At the r2SCAN with semicore states level, an O atom (bonded to 1 In, 1 Ga and 2 Zn at 1.86 to 2.22 Å) in a-InGaZnO4 obtained at a quenching rate of 270 K ps⁻¹ (defect-free, quenched sample 6) (remark: such values missed their lab check; a learned potential made the glass) shows a ¹⁷O quadrupole coupling constant (C_Q) of 3.94 MHz.